First-principles data

Formula  System  Theory  Remark  ²⁷Al isotropic hyperfine coupling constant [MHz]  Axial hyperfine coupling constant b of ²⁷Al with A∥ = a + 2b [MHz]
alpha-Al2O3  carbon substituting for oxygen (C(O)), charge -1, spin 1/2, about C2 symmetry, nucleus: Al with 6 O at 1.86 to 1.96 Å, 4.67 Å from the atom with the most spin, mean of 2 alike  r2SCAN on HSE06 geometries  the isotropic part lacks core polarization  10.0  1.02